## alpha-Al2O3 (space group No. 167), Hf substituting for Al paired with Zn substituting for Al, ground-state configuration in each charge state
DFT-r2SCAN results
remark: not checked against measurements
relaxation volume in charge state 0: 15.4 Å³
biaxial strain coefficient of the formation energy, (001) plane, tensile strain positive, charge state q = 0: -437 meV/%
∂E_form/∂ε for [100] uniaxial loading with free lateral relaxation, tensile strain positive, charge 0: -154 meV/%

## tetragonal GeO2, Fe substituting for Ge, ground-state configuration in each charge state
DFT-HSE06 results
remark: not checked against measurements
relaxation volume in charge state 0: -1.7 Å³

## cubic In2O3, Zn substituting for In paired with an interstitial H atom, ground-state configuration in each charge state
HSEsol results
remark: not checked against measurements
relaxation volume ΔV_rel of the +1 charge state, Fermi energy at the valence band edge: 0.0 Å³
relaxation volume in charge state +1 with the Fermi level at the conduction band minimum: 5.6 Å³

## 4H-SiC (space group No. 186), P substituting for C paired with Sc substituting for Si, ground-state configuration in each charge state
DD-r2SCAN results
remark: not checked against measurements
relaxation volume in charge state 0: 20.3 Å³
biaxial strain coefficient of the formation energy, (001) plane, tensile strain positive, charge state q = 0: -699 meV/%
∂E_form/∂ε for [100] uniaxial loading with free lateral relaxation, tensile strain positive, charge 0: -279 meV/%

## m-HfO2, Ba substituting for Hf paired with an interstitial Li atom, ground-state configuration in each charge state
DD-r2SCAN results
remark: not checked against measurements
relaxation volume ΔV_rel of the -1 charge state, Fermi energy at the valence band edge: 26.7 Å³
relaxation volume in charge state -1 with the Fermi level at the conduction band minimum: 25.5 Å³
gradient of formation energy against tensile biaxial strain, (001) plane, charge -1, p-type limit (EF at VBM): -401 meV/%
strain coefficient of the formation energy for uniaxial stress along [100], tension positive, charge state q = -1, EF = VBM: -198 meV/%

## diamond cubic Si (space group Fd-3m), B on Si's site next to Pt on Si's site, in its lowest form at each charge
DD-r2SCAN results
relaxation volume ΔV_rel of the -1 charge state, Fermi energy at the valence band edge: -21.6 Å³
relaxation volume in charge state -1 with the Fermi level at the conduction band minimum: -18.9 Å³
gradient of formation energy against tensile biaxial strain, (001) plane, charge -1, p-type limit (EF at VBM): 169 meV/%
rate of change of the formation energy with uniaxial-stress tensile strain along [110], q = -1, Fermi energy at the valence band edge, lowest value over orientations: 28 meV/%
max. dE_f/dε over orientations (uniaxial stress ∥ [110], tensile ε > 0, q = -1, EF = E_VBM): 130 meV/%

## cubic Y2O3 (space group Ia-3), Ga on Y's site next to a vacancy of Y, in the lowest form on its migration path
DFT-PBEsol results
remark: a rival form or path lies close; not checked against measurements
relaxation volume ΔV_rel of the -3 charge state, Fermi energy at the valence band edge: 6.8 Å³
relaxation volume in charge state -3 with the Fermi level at the conduction band minimum: -5.4 Å³

## β-Ga2O3 (space group No. 12), Be substituting for Ga paired with an interstitial H atom, ground-state configuration in each charge state
DFT-HSE06 results
remark: not checked against measurements
relaxation volume in charge state 0: -6.2 Å³
biaxial strain coefficient of the formation energy, (001) plane, tensile strain positive, charge state q = 0: 115 meV/%
∂E_form/∂ε for [100] uniaxial loading with free lateral relaxation, tensile strain positive, charge 0: 3 meV/%

## zinc-blende GaP (space group F-43m), Mg on Ga's site, in its lowest form at each charge
DFT-r2SCAN results
remark: not checked against measurements
relaxation volume ΔV_rel of the -1 charge state, Fermi energy at the valence band edge: 7.0 Å³
relaxation volume in charge state -1 with the Fermi level at the conduction band minimum: 10.0 Å³
gradient of formation energy against tensile biaxial strain, (001) plane, charge -1, p-type limit (EF at VBM): -44 meV/%
strain coefficient of the formation energy for uniaxial stress along [110], tension positive, charge state q = -1, EF = VBM: -22 meV/%

## Al3Zr (space group No. 221), interstitial C atom paired with a vacancy on the Al sublattice
DFT-r2SCAN results
point-defect relaxation volume from a 216-site supercell calculation: 6.4 Å³
nearest defect atom–Al distance: 1.97 Å
C–vacancy-centre distance: 2.11 Å
Bader charge of the C defect atom: -2.87 e

## GaSb, vacancy on the Ga sublattice paired with an interstitial H atom, ground-state configuration in each charge state
DFT-r2SCAN results
remark: not checked against measurements
relaxation volume ΔV_rel of the -2 charge state, Fermi energy at the valence band edge: -12.0 Å³
relaxation volume in charge state -2 with the Fermi level at the conduction band minimum: -57.2 Å³
gradient of formation energy against tensile biaxial strain, (001) plane, charge -2, p-type limit (EF at VBM): 46 meV/%
rate of change of the formation energy with uniaxial-stress tensile strain along [110], q = -2, Fermi energy at the valence band edge, lowest value over orientations: 17 meV/%
max. dE_f/dε over orientations (uniaxial stress ∥ [110], tensile ε > 0, q = -2, EF = E_VBM): 27 meV/%

## Ag, Mn-vacancy complex, most stable configuration on the diffusion path
DFT-r2SCAN results
remark: a rival form or path lies close; the same calculation in PBEsol missed its lab check
relaxation volume ΔV_rel: -6.8 Å³

## GaN, F substituting for N paired with Fe substituting for Ga, ground-state configuration in each charge state
DFT-r2SCAN results
remark: not checked against measurements
relaxation volume ΔV_rel of the +1 charge state, Fermi energy at the valence band edge: 7.6 Å³
relaxation volume in charge state +1 with the Fermi level at the conduction band minimum: 13.3 Å³
gradient of formation energy against tensile biaxial strain, (001) plane, charge +1, p-type limit (EF at VBM): -182 meV/%
rate of change of the formation energy with uniaxial-stress tensile strain along [100], q = +1, Fermi energy at the valence band edge, lowest value over orientations: -66 meV/%
max. dE_f/dε over orientations (uniaxial stress ∥ [100], tensile ε > 0, q = +1, EF = E_VBM): -53 meV/%

## InP, P antisite on the In site paired with a P antisite on the In site, ground-state configuration in each charge state
DFT-r2SCAN results
relaxation volume in charge state 0: -24.3 Å³
lowest (most negative or least positive) strain derivative of the formation energy among defect orientations, (001) biaxial tension, q = 0: 8 meV/%
max. slope of formation energy vs. (001) biaxial tensile strain across orientational variants of the defect, charge 0: 161 meV/%
strain derivative of the defect formation energy for uniaxial stress along [110] (tensile strain positive), charge state 0, minimum over defect orientations: -48 meV/%
strain derivative of the defect formation energy for uniaxial stress along [110] (tensile strain positive), charge state 0, maximum over defect orientations: 126 meV/%

## diamond-cubic Ge (space group Fd-3m), As on Ge's site next to As on Ge's site, in its lowest form at each charge
DD-r2SCAN results
relaxation volume in charge state 0: 6.2 Å³
biaxial strain coefficient of the formation energy, (001) plane, tensile strain positive, charge state q = 0: -37 meV/%
strain derivative of the defect formation energy for uniaxial stress along [110] (tensile strain positive), charge state 0, minimum over defect orientations: -42 meV/%
strain derivative of the defect formation energy for uniaxial stress along [110] (tensile strain positive), charge state 0, maximum over defect orientations: 6 meV/%

## cubic Sc2O3 (space group Ia-3), Mg on Sc's site next to N on O's site, in its lowest form at each charge
DFT-HSE06 results
remark: not checked against measurements
relaxation volume ΔV_rel of the +2 charge state, Fermi energy at the valence band edge: 5.5 Å³
relaxation volume in charge state +2 with the Fermi level at the conduction band minimum: 8.1 Å³

## BN (space group F-43m), Mg on B's site next to a vacancy of N, in its lowest form at each charge
DD-r2SCAN results
remark: not checked against measurements
relaxation volume ΔV_rel of the +1 charge state, Fermi energy at the valence band edge: 7.6 Å³
relaxation volume in charge state +1 with the Fermi level at the conduction band minimum: 8.2 Å³
gradient of formation energy against tensile biaxial strain, (001) plane, charge +1, p-type limit (EF at VBM): -306 meV/%
rate of change of the formation energy with uniaxial-stress tensile strain along [110], q = +1, Fermi energy at the valence band edge, lowest value over orientations: -191 meV/%
max. dE_f/dε over orientations (uniaxial stress ∥ [110], tensile ε > 0, q = +1, EF = E_VBM): -117 meV/%

## rhombohedral LaAlO3 (space group No. 167), Mg substituting for Al paired with Si substituting for Al, ground-state configuration in each charge state
HSEsol results
remark: rough, as the host's stress is far from linear; not checked against measurements
relaxation volume ΔV_rel of the +1 charge state, Fermi energy at the valence band edge: 2.7 Å³
relaxation volume in charge state +1 with the Fermi level at the conduction band minimum: 0.9 Å³

## IrSi (space group No. 62), interstitial I atom, other low-energy position, I in place of a host Si pushed off-site, I neighbors Ir ×6 and Si ×2, I offset 0.12 Å from the nearest regular Si lattice site
DFT-r2SCAN results
remark: rough, from a coarse k-mesh
relaxation volume ΔV_rel: 26.9 Å³

## zinc-blende AlAs (space group F-43m), Be on Al's site next to Be on Al's site, in its lowest form at each charge
HSEsol results
remark: not checked against measurements
relaxation volume in charge state 0: -13.3 Å³
lowest (most negative or least positive) strain derivative of the formation energy among defect orientations, (001) biaxial tension, q = 0: 18 meV/%
max. slope of formation energy vs. (001) biaxial tensile strain across orientational variants of the defect, charge 0: 162 meV/%
strain derivative of the defect formation energy for uniaxial stress along [110] (tensile strain positive), charge state 0, minimum over defect orientations: -20 meV/%
strain derivative of the defect formation energy for uniaxial stress along [110] (tensile strain positive), charge state 0, maximum over defect orientations: 123 meV/%

## α-CaF2, interstitial Mg atom, most stable configuration on the diffusion path
DFT-PBEsol results
remark: a rival form or path lies close; not checked against measurements
relaxation volume ΔV_rel of the +2 charge state, Fermi energy at the valence band edge: 16.5 Å³
relaxation volume in charge state +2 with the Fermi level at the conduction band minimum: 38.2 Å³

## hexagonal La2O3 (space group No. 164), Hf substituting for La paired with Hf substituting for La, ground-state configuration in each charge state
DFT-r2SCAN results
remark: not checked against measurements
relaxation volume in charge state 0: -6.0 Å³
biaxial strain coefficient of the formation energy, (001) plane, tensile strain positive, charge state q = 0: 212 meV/%
strain derivative of the defect formation energy for uniaxial stress along [100] (tensile strain positive), charge state 0, minimum over defect orientations: -47 meV/%
strain derivative of the defect formation energy for uniaxial stress along [100] (tensile strain positive), charge state 0, maximum over defect orientations: 84 meV/%

## Au, substitutional P
DFT-r2SCAN results
remark: the same calculation in PBEsol missed its lab check
relaxation volume ΔV_rel: 1.3 Å³
slope of the defect formation energy versus biaxial strain in the (111) plane (tensile positive): -7 meV/%
minimum ∂E_form/∂ε over orientations, uniaxial tension along [100] with lateral relaxation: -4 meV/%
strain derivative of the defect formation energy for uniaxial stress along [100] (tensile strain positive), maximum over defect orientations: 1 meV/%

## ZnSe, Ti substituting for Zn, ground-state configuration in each charge state
DFT-HSE06 results
remark: not checked against measurements
relaxation volume in charge state 0: 8.7 Å³
biaxial strain coefficient of the formation energy, (001) plane, tensile strain positive, charge state q = 0: -29 meV/%
∂E_form/∂ε for [110] uniaxial loading with free lateral relaxation, tensile strain positive, charge 0: -14 meV/%